PET-OMat-S (machine-learned potential) gives intermetallic Fe$_3$Co$_2$Pd (space group P4/mmm, no. 123) a minimum optical phonon frequency ω$_{min}$ at the Γ point (imaginary modes negative) of 91.07 cm⁻¹.

BLYP predicts that rock-salt ScS (space group Fm-3m) (+1.5% biaxial strain in the (110) plane, other dimensions held) has a minimum optical phonon frequency ω$_{min}$ at the Γ point (imaginary modes negative) of 240.2 cm⁻¹.